Q: What does r2SCAN give for Co2 Ge4 Lu1 Y1 in Pmma, no. 51?
A: The magnetization M is 0.0 μ_B/atom.

Task: estimate the r2SCAN+rVV10 result for Mn2 O4 Rb3 in C2, no. 5.
Answer: magnetization M 0.0 μ_B/atom

Q: What does r2SCAN+U give for Cr5 Mn1 O16 in P2/m, no. 10?
A: The magnetization M is 0.0 μ_B/atom.

Q: What does r2SCAN+rVV10 give for LiAlP2S6 in C2/c?
A: The magnetization M is 0.0 μ_B/atom.

Q: What does PBE give for Ba1 F6 Mn1 V1 in F-43m, no. 216?
A: The magnetization M is 0.2 μ_B/atom.

Task: estimate the r2SCAN+rVV10 result for Al2 Ca2 Se5 in P21, no. 4.
Answer: magnetization M 0.0 μ_B/atom

Task: estimate the r2SCAN result for Ba2YbNbO6 in Fm-3m (remark: the magnetic order is undecided).
Answer: magnetization M 0.1 μ_B/atom

Q: What does PBE give for AlZrBO5 in C2/c?
A: The magnetization M is 0.0 μ_B/atom.

Q: What does PBE give for Ag1 Cs1 Te1 in P63/mmc, no. 194?
A: The magnetization M is 0.0 μ_B/atom.

Task: estimate the r2SCAN result for Cs1 Li1 Si2 in Fd-3m, no. 227.
Answer: magnetization M 0.0 μ_B/atom

Q: What does PBE give for Bi1 Na1 Se2 in R-3m, no. 166?
A: The magnetization M is 0.0 μ_B/atom.

Task: estimate the r2SCAN+rVV10 result for thallium bismuth ditelluride in R-3m, no. 166.
Answer: magnetization M 0.0 μ_B/atom

Task: estimate the PBE result for Ge1 Mg1 Zn1 in P4/nmm, no. 129.
Answer: magnetization M 0.0 μ_B/atom

Q: What does r2SCAN give for Ca1 Pb1 Zn1 in P63/mmc, no. 194?
A: The magnetization M is 0.0 μ_B/atom.

Q: What does r2SCAN+rVV10 give for Ba4P2O in Cmce?
A: The magnetization M is 0.0 μ_B/atom.

Task: estimate the r2SCAN result for Cd3 Cs2 K1 in P63/mmc, no. 194.
Answer: magnetization M 0.0 μ_B/atom